| crystal | system | theory | remark | result |
|---|---|---|---|---|
| amorphous indium zinc oxide with an atomic In:Zn ratio of 5:1 | O atom (bonded to 4 In at 2.13 to 2.40 Å) (the lower in coupling of 2 such), quenched structure 5, no defects | HSE06 on r²SCAN geometries | such values missed their lab check; a learned potential made the glass | oxygen-17 quadrupolar coupling C_Q 2.26 MHz |
| Co at the Sc site of the Σ3 (112) symmetric tilt grain boundary about [1-10] in L1₂ Al3Sc | 1.22 solutes per nm² of boundary | PBEsol + Landauer transport | the same calculation in r2SCAN missed its lab check on pure metals' clean boundaries; what a magnetic solute adds depends strongly on the functional; the functionals differ on the solute's moment; may not be converged; its magnetic state is unsure | ΔRA relative to the clean boundary 0.21 fΩ m²; areal resistance 1.95 fΩ m²; mean electron reflection probability 52.4 %; Landauer–Büttiker conductance per unit area 0.2689 ×10¹⁵ S/m² |